First-principles data

r²SCAN with hybrid band edges run on Si0.7Ca0.3O1.7/4H-SiC insulator-semiconductor interface (remark: a learned potential made the glass; this method failed a lab check: barrier for electrons) finished: conduction-band offset ΔEc (Si0.7Ca0.3O1.7 relative to 4H-SiC) = 2.577 eV
r²SCAN+rVV10 run on Cr(100) on top of MgRh2O4(100) (remark: this method failed a lab check: work of separation) finished: interfacial work of separation = 5.37 J m-2
r²SCAN+rVV10 run on polar orthorhombic ZrO2(100) on top of BaHCl(001) finished: interfacial work of separation = 0.38 J m-2, d_min (film–substrate) = 2.71 Å, interface dipole Δ = -0.16 eV
r²SCAN with hybrid band edges run on Ti0.9Sr0.1O1.9/GaN insulator-semiconductor interface (remark: a learned potential made the glass) finished: valence-band offset ΔEv (hole barrier) = 0.844 eV